When the gas-phase protolysis W((CH3)3CN)2(N(CH3)2)2 + HCOOH → W((CH3)3CN)2(N(CH3)2)(HCOO) + HN(CH3)2 is calculated with PBE0-D3(BJ)//ωB97X-D3(BJ) (remark: the same calculation in ωB97M-V missed its lab check on activation energies; the saddle lies below the separated products; a lower saddle may exist), the enthalpic barrier at 298 K from infinitely separated reactants along the singlet reaction path is -38.3 kJ/mol. We ran CCSD(T)//ωB97X-D3(BJ) on SiH3OCH3 + H2 → SiH4 + CH3OH (gas-phase protonolysis) (remark: the same calculation in ωB97M-V missed its lab check on activation energies) and found that its enthalpic barrier at 298 K from infinitely separated reactants along the singlet reaction path is 219.9 kJ/mol. We ran PBE0-D3(BJ)//ωB97X-D3(BJ) on the homogeneous gas reaction in which CoCl2 oxidatively adds CH3OH to afford CoH(CH3O)Cl2 (remark: the same calculation in ωB97M-V missed its lab check on activation energies) and found that its activation enthalpy at 298 K relative to the separated reactants on the doublet surface is 245.9 kJ/mol. When ZrCl4 + HBr → ZrBrCl3 + HCl (gas-phase protonolysis) is calculated with ωB97M-V//ωB97X-D3(BJ) (remark: this method missed its lab check on activation energies), the enthalpic barrier at 298 K from infinitely separated reactants along the singlet reaction path is 25.7 kJ/mol. When the gas-phase addition VOCl3 + SiH2Cl2 → V(SiH2ClO)Cl4 is calculated with PW6B95-D3(BJ)//ωB97X-D3(BJ) (remark: not checked against measurements), the enthalpic barrier at 298 K from infinitely separated reactants along the singlet reaction path is 103.7 kJ/mol. We ran PBE0-D3(BJ)//ωB97X-D3(BJ) on the gas-phase reaction MoO2(acac)2 + SiH(NH2)3 → MoH(O)(OSi(NH2)3)(acac)2 (second reactant: a molecular model of a hydride on nitride; surface modeled: silicon nitride; acac: acetylacetonate) (remark: not checked against measurements) and found that its enthalpic barrier at 298 K from infinitely separated reactants along the singlet reaction path is 76.8 kJ/mol. We ran r2SCAN-D4//ωB97X-D3(BJ) on gas-phase Cu(Me-amd) + H -> Cu(CH3NC(CH2)NCH3) + H2 (Me-amd: N,N'-dimethylacetamidinate) (remark: the same calculation in ωB97M-V missed its lab check on activation energies) and found that its activation enthalpy at 298 K relative to the separated reactants on the doublet surface is -1.4 kJ/mol. When the gas-phase abstraction Co(EtCp)2 + OH → Co(cyclo[C(CHCH3)CHCHCHCH])(EtCp) + H2O is calculated with PBE0-D3(BJ)//ωB97X-D3(BJ) (remark: the same calculation in ωB97M-V missed its lab check on activation energies), the enthalpy barrier at 298 K with respect to the free reactants on the triplet potential energy surface is -50.4 kJ/mol. When the gas-phase reaction MoH2Cp2 + Si(OH)(CH3)(OSiH3)2 → MoH(OSi(CH3)(OSiH3)2)Cp2 + H2 (second reactant: a molecular model of a silanol beside a methyl; surface modeled: a low-k organosilicate) is calculated with ωB97M-V//ωB97X-D3(BJ) (remark: not checked against measurements), the enthalpic barrier at 298 K from infinitely separated reactants along the singlet reaction path is 161.5 kJ/mol. We ran r2SCAN-D4//ωB97X-D3(BJ) on the formation of OsO3(SiH2ClO)Cl from OsO4 and SiH2Cl2 via gas-phase addition (remark: not checked against measurements) and found that its enthalpic barrier at 298 K from infinitely separated reactants along the singlet reaction path is 95.6 kJ/mol. We ran r2SCAN-D4//ωB97X-D3(BJ) on the gas-phase ligand-exchange reaction W(CH3)6 + SiH2Cl2 → W(CH3)5Cl + SiH2ClCH3 (remark: not checked against measurements) and found that its enthalpic barrier at 298 K from infinitely separated reactants along the singlet reaction path is 131.1 kJ/mol. We ran ωB97M-V//ωB97X-D3(BJ) on the gas-phase reaction MoCp2 + Si(OH)(CH3)(OSiH3)2 → MoH(OSi(CH3)(OSiH3)2)Cp2 (second reactant: a molecular model of a silanol beside a methyl; surface modeled: a low-k organosilicate) (remark: not checked against measurements) and found that its enthalpy barrier at 298 K with respect to the free reactants on the triplet potential energy surface is 82.4 kJ/mol. When the gas-phase protolysis IrF6 + (CH3)2NNH2 → Ir(CH3N(CH3)NH)F5 + HF is calculated with r2SCAN-D4//ωB97X-D3(BJ) (remark: the same calculation in ωB97M-V missed its lab check on activation energies; strong spin-orbit coupling is left out), the activation enthalpy at 298 K relative to the separated reactants on the doublet surface is 32.2 kJ/mol. We ran r2SCAN-D4//ωB97X-D3(BJ) on the gas-phase ligand-exchange reaction RhF6 + BCl3 → RhClF5 + BCl2F (remark: not checked against measurements) and found that its 298 K activation enthalpy along the spin-quartet route from the free reactants is 13.6 kJ/mol. We ran ωB97M-V//ωB97X-D3(BJ) on the gas-phase reaction between AlH(CH3)2 and atomic O yielding AlH(CH2)(CH3) and OH by abstraction (remark: this method missed its lab check on activation energies; the saddle lies below the separated products) and found that its enthalpy barrier at 298 K with respect to the free reactants on the triplet potential energy surface is -104.4 kJ/mol. We ran PW6B95-D3(BJ)//ωB97X-D3(BJ) on the gas-phase silylation Ti(CH3)2Cp2 + SiH4 → Ti(SiH3)(CH3)Cp2 + CH4 (remark: not checked against measurements) and found that its enthalpic barrier at 298 K from infinitely separated reactants along the singlet reaction path is 97.3 kJ/mol.